DFT results

We ran r2SCAN molecular dynamics on one impact of a neutral 4 eV Xe atom on bare Pt(111) slab (45° off normal, 0 K slab, initial line of flight 1.72 and 1.99 Å from two Pt atoms of the top layer, depth z positive into the slab from the outermost host atom) (remark: one trajectory, not a mean) and found that its slab kinetic energy at 1.3 fs is 0.00 eV, its slab kinetic energy at 27.2 fs is 0.00 eV, its slab kinetic energy at 53.7 fs is 0.00 eV, its slab kinetic energy at 80.2 fs is 0.00 eV, its slab kinetic energy at 107.3 fs is 0.01 eV and its slab kinetic energy at 136.7 fs is 0.27 eV. We ran r2SCAN molecular dynamics on one impact of a neutral 8 eV He atom on bare W(100) (incident along the normal, on a line that passes 1.86 Å from W at the top and 1.99 Å from W at the top, slab at 0 K, depths below the host's highest atom, negative above it) (remark: one trajectory, not a mean) and found that its slab kinetic energy at 0.7 fs is 0.00 eV, its slab kinetic energy at 4 fs is 0.00 eV, its slab kinetic energy at 7.4 fs is 0.00 eV, its slab kinetic energy at 10.9 fs is 0.00 eV, its slab kinetic energy at 14.7 fs is 0.01 eV and its slab kinetic energy at 19.3 fs is 0.04 eV. When one impact of a neutral 25 eV Ar atom on H-terminated Si(100)-(2×1) (one H per dimer atom) (incident along the normal, on a line that passes 0.35 Å from H 1.4 Å above the top and 0.28 Å from Si at the top, slab at 0 K, depths below the host's highest atom, negative above it) is calculated with r2SCAN molecular dynamics (remark: one trajectory, not a mean), the slab kinetic energy at 34.7 fs is 8.84 eV, the slab kinetic energy at 56.9 fs is 10.42 eV, the slab kinetic energy at 116.4 fs is 4.64 eV, the slab kinetic energy at 182.6 fs is 5.78 eV, the slab kinetic energy at 291.3 fs is 5.55 eV and the slab kinetic energy at 353.5 fs is 5.69 eV. When one impact of a neutral 48 eV Ar atom on graphite(0001) (incident along the normal, aimed at a point 0.1 Å from the middle of the widest gap between the top atoms, on a line that passes 1.32 Å from C at the top and 1.36 Å from C at the top, slab at 0 K, depths below the host's highest atom, negative above it) is calculated with r2SCAN molecular dynamics (remark: one trajectory, not a mean), the slab kinetic energy at 57 fs is 19.70 eV, the slab kinetic energy at 74.9 fs is 19.81 eV, the slab kinetic energy at 86.1 fs is 18.34 eV, the slab kinetic energy at 96.7 fs is 15.28 eV, the slab kinetic energy at 107.6 fs is 13.89 eV and the slab kinetic energy at 149.7 fs is 19.36 eV. When one impact of a neutral 25 eV Ar atom on bare Cu(111) slab (arriving at 90° to the surface plane, directed at a point 0.1 Å from the center of the broadest gap among the uppermost atoms, line of approach 1.36 and 1.47 Å from two top copper atoms, target at 0 K, depths beneath the host's outermost atom, negative toward the vacuum) is calculated with r2SCAN molecular dynamics (remark: one trajectory, not a mean), the slab kinetic energy at 36.6 fs is 8.55 eV, the slab kinetic energy at 78.4 fs is 13.10 eV, the slab kinetic energy at 106.8 fs is 8.65 eV, the slab kinetic energy at 129.2 fs is 5.52 eV, the slab kinetic energy at 149.5 fs is 6.08 eV and the slab kinetic energy at 169.3 fs is 6.59 eV. When one impact of a neutral 25 eV H atom on single layer of MoS2 (incidence ⊥ surface, two top-layer S atoms 1.44 and 1.89 Å off the incident axis, slab T = 0 K, depth from the top host atom (+ below, − above)) is calculated with r2SCAN molecular dynamics (remark: one trajectory, not a mean), the slab kinetic energy at 54.7 fs is 0.02 eV. We ran r2SCAN molecular dynamics on one impact of a neutral 15 eV Ar atom on bare monoclinic HfO2(-111) slab (target at 0 K, bombarded at normal incidence, line of incidence 0.80 Å from O (1.2 Å below the surface) and 1.59 Å from Hf (1.2 Å below), depth zero at the highest host atom, negative on the vacuum side) (remark: the total energy wasn't well conserved; one trajectory, not a mean) and found that its slab kinetic energy at 227.7 fs is 5.29 eV.